Simulation summary

bare W(110) versus amorphous Si3N4 with 4.3 NH2 and 4.3 NH per nm², initial uptake of trichloro(cyclopentadienyl)hafnium with no inhibitor, precursor pressure at the surface 10 Pa; transition-state theory on r2SCAN+rVV10 (no better than guessing on published processes) (remark: this method missed its lab check on sticking probabilities; first steps on ideal surfaces, not a film's selectivity; one patch of a glass that a learned potential made; the slab has a lower form; this approach missed its lab check on selectivity; uptake on W(110) may be too high); log10 of the uptake rate ratio of W(110) to Si3N4 at 150 °C 0.8; log10 of the uptake rate ratio of W(110) to Si3N4 at 250 °C 1.7; log10 of the uptake rate ratio of W(110) to Si3N4 at 350 °C 2.5